Calculated properties

Q: What does DFT (PBEsol) give for In on Zn's site next to a vacancy of Zn in wurtzite ZnO (P63mc) (in the lowest form on its migration path) (remark: a rival form or path lies close; not checked against measurements)?
A: The relaxation volume (charge -1, Fermi level at the valence band top) is 3.7 Å³ and the relaxation volume (charge -1, Fermi level at the conduction band bottom) is 2.1 Å³.

Q: What does ωB97M-V//PBE0-D3(BJ) give for the gas-phase reaction Mo(CO)5(NCMe) → Mo(CO)4(NCMe) + CO (NCMe: acetonitrile) (remark: this method missed its lab check)?
A: The bond dissociation enthalpy at 298 K is 143.6 kJ/mol, the Gibbs energy of reaction at 298 K and 1 bar is 93 kJ/mol, the Gibbs energy of reaction at 500 K and 1 bar is 58 kJ/mol and the Gibbs energy of reaction at 700 K and 1 bar is 22 kJ/mol.

Task: estimate the PBE0-D3(BJ)//ωB97X-D3(BJ) result for the gas-phase dissociative electron attachment e⁻ + BMe2(O2CH) → BMe(O2CH)⁻ + CH3 (remark: not checked against measurements).
Answer: thermochemical threshold energy at 0 K 2.85 eV

Task: estimate the ωB97M-V/SMD//B3LYP-D4 result for the first transition state in the aqueous cleavage of the W-O bond of WO2(OH)-OWO2OH (a cluster model of WO3) by H2PO4⁻ (3 further explicit waters, etchant at 1 mol/L, a path on which the metal first binds the new group; at this point: W-O forms and H transfer).
Answer: W-O Wiberg bond order (bond to the leaving group) 0.84, intrinsic atomic orbital charge on the central W 2.13 e, intrinsic atomic orbital charge on the leaving O -0.83 e and W-O Wiberg bond order (forming bond) 0.05

Task: estimate the ωB97M-V//ωB97X-D3(BJ) result for the gas-phase dissociative ionization e⁻ + HfH3(SH) → HfH3⁺ + SH + 2 e⁻ (remark: not checked against measurements).
Answer: thermochemical threshold energy at 0 K 11.64 eV

Q: What does r²SCAN+rVV10 give for a 6-atom Ag cluster on bare Ge(100), with buckled dimers (p(2×2)) (unreacted with the surface) (remark: this method missed its lab check; may include a change of the surface itself; an atom lies within the surface)?
A: The energy of the heaped or upright form less the flat-lying form is 0.49 eV.

Task: estimate the r²SCAN-D4//ωB97X-D3(BJ) result for the gas-phase dissociative ionization e⁻ + CH3I → CH3⁺ + I + 2 e⁻.
Answer: thermochemical threshold energy at 0 K 12.37 eV

Q: What does HSE06 hybrid DFT give for a H–Ge defect pair (H_{i}–Ge_{Si}) in diamond cubic Si (total magnetic moment 0 μB for q = +1 and 1 μB for q = 0) (remark: one charge is never the lowest (negative U); such barriers missed their lab check, and real ones can be far lower)?
A: The Marcus capture barrier (electron capture at charge +1) is 0.12 eV.

Task: estimate the r²SCAN + Landauer transport result for the (334) symmetrical tilt boundary (Σ = 17, [1-10] axis) in f.c.c. Au (remark: this method missed its lab check; a lower structure may exist; may depend on the cell's size; the boundary changed form in its last relaxation).
Answer: specific resistance 0.186 fΩ m², mean electron reflection probability 13.6 % and Landauer conductance per area 0.7318 ×10¹⁵ S/m²

Q: What does r²SCAN-D4//ωB97X-D3(BJ) give for the gas-phase ion-pair formation e⁻ + Pd(hfac)2 → Pd(hfac)⁺ + hfac⁻ + e⁻ (hfac: hexafluoroacetylacetonato) (remark: not checked against measurements)?
A: The thermochemical threshold energy at 0 K is 8.27 eV.

Q: What does r2SCAN meta-GGA give for a Zn atom (bonded to 4 O; 3.92 Å from the defect) at an O vacancy (charge +2; the missing O was bonded to 4 Zn; nearest metals Zn at 1.9 Å, Zn at 2.3 Å, Zn at 2.3 Å, Zn at 2.6 Å and Zn at 3.1 Å) in amorphous In-Zn oxide (In:Zn = 1:5) (remark: not checked against measurements; a learned potential made the glass; without the cell's charged background, about 0.2 eV higher per unit of positive charge; with the core hole its sign may differ)?
A: The initial-state Zn 1s binding-energy shift (relative to its element's mean in the defect-free film) is -0.32 eV and the initial-state Zn 1s binding-energy shift (relative to the same atom without the defect) is -0.11 eV.

Task: estimate the r²SCAN-D4//ωB97X-D3(BJ) result for the product complex of the gas-phase protolysis MoH2Cp2 + N2H4 → MoH(NH2NH)Cp2 + H2 (total electron spin 0) (remark: not checked against measurements).
Answer: enthalpy at 298 K relative to the separated reactants 149.5 kJ/mol

Q: What does LAK + defect scattering theory give for an interstitial O atom (O_{i}) in IrAl3 (P6_3/mmc) (remark: not checked against measurements; the lattice has imaginary phonons in one or more functionals)?
A: The residual resistivity in the dilute limit (averaged over directions) is 18.0 μΩ cm per at.%.

Q: What does r²SCAN+rVV10 give for tetragonal (P42/nmc) HfO2 doped with 6.25 at.% Ce (cation basis) (epitaxially strained to the (001) plane of the polar phase at -3% biaxial strain, in its own lowest-energy orientation, single Hf30Ce2O64 SQS) (remark: not checked against measurements)?
A: The calculated band gap (counting any defect levels) is 2.74 eV.

Q: What does RPBE//r²SCAN+rVV10 give for the reaction EtOH → OEt* + H* (by O-H scission; EtOH = ethanol) on bare Cu(111) slab (lateral cell area: 0.88 nm²) (remark: not checked against measurements)?
A: The reaction energy (from the separated reactants to the adsorbed products, with the surface annealed) is 0.53 eV.

Task: estimate the r2SCAN meta-GGA result for oxygen vacancy in amorphous In–Ga–Zn–O (In:Ga:Zn = 2:1:2) (remark: a learned potential made the glass; not checked against measurements; the RPA puts such levels lower in energy).
Answer: standard deviation over samples of the transition level (+2/0, between each charge's most stable site) 0.12 eV